Calculated properties

Calculations on the reaction H2* + Cl* → HCl* + H* on Si-terminated C54-TiSi2(111) with rev-vdW-DF2 (remark: DFT didn't follow the whole path) yield a hydrogen–hydrogen distance in the transition structure (bond being broken) of 1.08 Å, a H-Cl separation at the saddle point for the nascent bond of 1.52 Å, a magnitude of the imaginary vibrational wavenumber at the saddle point, slab kept rigid of 591 cm^-1, a transition-state net Bader charge of the adsorbate of -0.56 e and a zero-point energy correction to the forward activation energy of -0.02 eV.

With rev-vdW-DF2, we obtain for the reaction H2* → 2 H* on Ru(0001) precovered with 2.5 chd per nm² (1.59 nm² cell, chd: 1,3-cyclohexadiene) a hydrogen–hydrogen distance in the transition structure (bond being broken) of 1.05 Å, a magnitude of the imaginary vibrational wavenumber at the saddle point, slab kept rigid of 384 cm^-1 and a transition-state net Bader charge of the adsorbate of -0.11 e.

Calculations on H2(ads) → 2 H(ads) on Rh(111) with rev-vdW-DF2 (remark: it probably has a faster way to split) yield a hydrogen–hydrogen distance in the transition structure (bond being broken) of 1.17 Å, a magnitude of the imaginary vibrational wavenumber at the saddle point, slab kept rigid of 669 cm^-1 and a transition-state net Bader charge of the adsorbate of 0.01 e.

With rev-vdW-DF2, we obtain for the reaction H2* → 2 H* on Al-terminated θ-CuAl2(001) precovered with 9.6 Cl per nm² (periodic surface cell of 1.46 square nanometres) (remark: the layer has a lower arrangement that the search missed; the saddle has no imaginary mode on a rigid slab; the surface itself rearranges; may include a further rebuilding of the surface; DFT didn't follow the whole path) a hydrogen–hydrogen distance in the transition structure (bond being broken) of 0.98 Å, a transition-state net Bader charge of the adsorbate of -0.68 e and a zero-point energy correction to the forward activation energy of -0.08 eV.

With rev-vdW-DF2, we obtain for the reaction H2* → 2 H* on Mo(110) precovered with 1.1 PhEt per nm² (1.75 nm² cell, PhEt: ethylbenzene) a hydrogen–hydrogen distance in the transition structure (bond being broken) of 1.08 Å, a magnitude of the imaginary vibrational wavenumber at the saddle point, slab kept rigid of 829 cm^-1, a transition-state net Bader charge of the adsorbate of -0.35 e and a zero-point energy correction to the forward activation energy of -0.09 eV.